Simulation summary

## Ba$_{2}$GaS$_{5}$Sc (Cmc2$_{1}$, #36)
r2SCAN and r2SCAN+rVV10 results
highest polar longitudinal frequency: 397 cm-1

## BaGaGeH (P3m1)
HSE06 + SOC results
undoped Seebeck coefficient with scattering by density of states (600 K): -416 μV/K
undoped Seebeck coefficient with scattering by density of states (900 K): -254 μV/K

## AlLaTe$_{2}$ (Pm, #6), electron carriers
HSE06 + SOC results
Seebeck coefficient at 300 K (doping 1e+18 per cm³): -438 μV/K
Seebeck coefficient at 300 K (doping 1e+19 per cm³): -244 μV/K
Seebeck coefficient at 300 K (doping 1e+20 per cm³): -88 μV/K
Seebeck coefficient at 300 K (doping 1e+21 per cm³): -42 μV/K

## β-iron(II) sulphate
r2SCAN+U results
rms displacement along one axis at 298 K (Fe): 0.091 Å
rms displacement along one axis at 298 K (S): 0.075 Å
rms displacement along one axis at 298 K (O): 0.100 Å